Computed values

Experiment gives O5Ta2 (phase not stated) a density of 8.2 g/cm³ (given as specific gravity). With DFT-PBE, we obtain for orthorhombic O₅Ta₂ (#65) a lattice constant a of 3.871 Å, a lattice constant b of 13.14 Å, a lattice constant c of 3.889 Å, a density of 7.418 g/cm³, a mean distance to the nearest neighbour of 1.949 Å and a shortest distance from Ta to its first shell of neighbours of 1.915 Å.

Calculations on cubic AsNa₃ (#225) with PBE+D3 (remark: without LO-TO splitting) yield a top optical phonon of 181 cm⁻¹.

Calculations on orthorhombic Au₂KLiS₂ (#38) (ε_biax = +1.6% in the (001) plane, all other strains zero) with DFT-PBE yield a mean distance to the nearest neighbour of 2.518 Å, a shortest distance from K to its first shell of neighbours of 3.087 Å and a longest distance from K to its first shell of neighbours of 3.728 Å.

With DFT-PBEsol, we obtain for rhombohedral AsBiSe₂Te (#160) a hole mass (harmonic mean over directions) of 0.161 m_e.

Calculations on orthorhombic F₅In₂Ni (#63) with PBE+U yield a volume of 14.9 Å³ per atom.

With mBJ, we obtain for rhombohedral LiNaNb₂O₆ (#146) (+1.2% (0001) biaxial strain) a computed smallest direct gap of 3.856 eV.

With DFT-PBEsol, we obtain for monoclinic AsIn₆P₅ (#8) (uniaxial strain ∥ [001]: -1%) a mean electron mass of 0.04 electron masses.

With PET-OMat-S (machine-learned potential), we obtain for tetragonal GeHf₅N₈ (#82) (-2.25% (001) biaxial strain) a volume of 14.7 Å³ per atom.

Experiment gives unstrained La2O7Ti2 (monoclinic perovskite, P21) a band gap of 3.8 eV. With r2SCAN0, we obtain for orthorhombic La₂O₇Ti₂ (#36) (-2.25% (001) biaxial strain) a computed smallest direct gap of 5.968 eV.

Calculations on rhombohedral YOF (R-3m) (-2.4% biaxial strain in the (0001) plane) with DFT-PBEsol (remark: doubtful) yield a hole mass (harmonic mean over directions) of 3.087 m_e.

With DFT (LDA), we obtain for β-Br₄Si (uniaxial strain ∥ [001]: +0.75%) a mean electron mass of 0.66 electron masses.

Calculations on V2Ni2Pb (Pmc21) with DFT-PBE yield an energy of formation of 0.20 eV per atom.